Simulation summary

A neutral H interstitial defect (H_i) in Al2TiHf (P4/mmm, No. 123) (32-atom cell, chemical potentials of the pure elements) was studied in r²SCAN+SOC (remark: doubtful: it includes the strain energy of another functional's geometry), where its formation energy E_f equals -0.01 eV.

Within r2SCAN, Ge-site Sb (Sb_Ge) (site 1 of 2) in InCuGe2O6 (R3, No. 146) (substitution level 1/8) is found to have a lattice parameter a of 5.201 Å, a c lattice constant of 13.42 Å and a change in average atomic volume of 3.480 %.

Within r2SCAN, the (100) surface plane of GaNi2Ca2C (Immm, No. 71) (8.0-Å-thick slab) is found to have a mean distance to the closest neighbouring atom of 2.122 Å, a separation of the film's two opposite outermost atomic planes of 6.226 Å and a shortest interatomic distance of 1.750 Å.

Within r2SCAN, BiAcNa2Se4 (P2/m, No. 10) is found to have a lattice parameter a of 7.451 Å, a lattice constant b of 4.362 Å and a c lattice constant of 7.525 Å.